DFT results

a near-interface As dangling bond back-bonded to three Ga atoms in HfO₂/GaAs(110) (1.2 Å into the GaAs from interface 2, the lower (110) face of GaAs against HfO2, total charge 0, reaction: As-H → bare As + H in a nearby bond) was studied in r2SCAN meta-GGA (remark: one path at one site in one model; the bonds that change differ from those named; not checked against measurements), where its E_TS − E_IS equals 1.37 eV, its E_TS − E_FS equals 1.38 eV and its reaction energy equals -0.01 eV.